| Formula | Case | Theory | Remark | Isotropic part of the ⁷⁵As hyperfine interaction [MHz] | ⁷⁵As anisotropic HFCC (A∥ − A_iso)/2 [MHz] |
|---|---|---|---|---|---|
| GaAs | H–vacancy defect pair (H_i–V_Ga), charge -1, spin 1/2, about Cs symmetry, nucleus: As with 4 Ga at 2.45 to 2.47 Å, 4.15 Å from the atom with the most spin, mean of 2 alike | DD-PBE0 on HSE06 geometries | probably depends on the cell's size; the isotropic part lacks core polarization | 4.50 | 9.05 |